Simulation summary

The (10-11) surface of HgAsO3 (space group P-31m) was studied in r2SCAN+rVV10, where its ionization potential equals 7.36 eV. monoclinic NbPO5(001) surface (space group C2/c, monoclinic) was studied in r²SCAN, where its ionization potential equals 7.70 eV. Within r2SCAN+rVV10, tetragonal WO3(100) surface (space group P-42_1c, tetragonal) is found to have an ionization potential of 8.20 eV. Within r2SCAN+rVV10, monoclinic ordered Hg0.5Cd0.5O(10-1) surface (space group P2_1/c, monoclinic) is found to have an ionization potential of 5.35 eV.